LDA predicts that monoclinic ordered Mg1.5Zn0.25Cd0.25IrSi [Cm, monoclinic] has a density of states within about 0.4 eV of the Fermi energy of 0.237 states/eV per atom.
r2SCAN predicts that orthorhombic Co1 Fe1 Se3 [Cmc2_1, orthorhombic] has an average volume per atom of 16 A^3/atom.
optB86b-vdW gives tetragonal In3 P2 Sb1 [I4/mmm, tetragonal] a calculated band-gap energy of 0.0 eV.
PBEsol gives rhombohedral Au1 Ca2 I1 O2 [R-3m, rhombohedral] (+1.5% biaxial strain in the (10-10) plane, other dimensions held) a photon energy at which the absorption coefficient reaches 10 μm⁻¹ of 3.147 eV, a reflectivity R(λ = 589 nm) of 17.67 %, an optical constant n at 589 nm of 2.451, an imaginary refractive index (589 nm) of 0.000, an optical constant n at 193 nm of 2.233 and an imaginary refractive index (193 nm) of 1.580.
r2SCAN gives cubic Ag3 V1 [Pm-3m, cubic] an enthalpy of formation of 0.3 eV/atom.
PBEsol predicts that monoclinic Np1 Si2 [C2/c, monoclinic] (+4.5% biaxial strain in the (001) plane, other dimensions held) (remark: doubtful: the result may have an error that comes from the set-up or the analysis) has a largest local spin magnetic moment μ_spin of 3.530 μ_B.
HSE06 gives monoclinic Ba2 O6 Pb1 W1 [C2/m, monoclinic] an enthalpy of formation of -2.4 eV/atom.
HSE06 gives monoclinic Hg1 Li2 S2 Se2 Si1 [C2, monoclinic] a calculated band-gap energy of 3.1 eV.